First-principles data

pyrochlore lutetium stannate, point defect V_O^{0}, oxygen-rich environment
functional: r2SCANh
defect formation energy: 3.95 eV

Mg2ScCr3S8 (space group R-3m), neutral Cr vacancy, Cr-rich
functional: DFT-r2SCAN
defect formation energy: 6.04 eV

NaCuTe2 (space group P21/c), neutral Cu vacancy, Cu-rich
functional: r2SCAN+rVV10
defect formation energy: 0.45 eV

CdHf6N4 (space group Cmcm), point defect V_N^{0}, nitrogen-rich environment
functional: DFT-r2SCAN
defect formation energy: 3.34 eV

Co3Ga2Ge2 (space group R-3m), point defect V_Ga^{0}, gallium-rich environment
functional: r2SCAN+rVV10
defect formation energy: 1.18 eV

C2ThZr (space group R-3m), point defect V_C^{0}, carbon-rich environment
functional: DFT-r2SCAN
defect formation energy: -0.03 eV

BiMg2N (space group R-3m), point defect V_N^{0}, nitrogen-rich environment
functional: DFT-r2SCAN
defect formation energy: 2.53 eV

Ge3Se2Te (space group P3m1), point defect V_Te^{0}, tellurium-rich environment
functional: r2SCAN+rVV10
defect formation energy: 1.87 eV

CaCr2LaO6 (space group Pmn2_1), point defect V_La^{0}, lanthanum-rich environment
functional: DFT-r2SCAN
defect formation energy: 10.30 eV

Tl3BiTe (space group P21/m), neutral Te vacancy, Te-rich
functional: r2SCAN+rVV10
defect formation energy: 2.00 eV

Na2O6TeTi (space group R3), point defect V_O^{0}, oxygen-rich environment
functional: DFT-HSE06
defect formation energy: 2.61 eV

Cu6Hg3S12Sb4 (space group R3), point defect V_Cu^{0}, copper-rich environment
functional: DFT-r2SCAN
defect formation energy: 0.58 eV

RuAuSb6 (space group C2/m), neutral Ru vacancy, Ru-rich
functional: r2SCAN+rVV10
defect formation energy: 1.90 eV

ilmenite cadmium titanate, point defect V_O^{0}, oxygen-rich environment
functional: DFT-r2SCAN
defect formation energy: 4.51 eV

CdMg2Te3 (space group Cc), point defect V_Mg^{0}, magnesium-rich environment
functional: r2SCAN+rVV10
defect formation energy: 4.29 eV

K2B4O5(OH)4·H2O (space group P-1), neutral K vacancy, K-rich
functional: DFT-r2SCAN
defect formation energy: 5.78 eV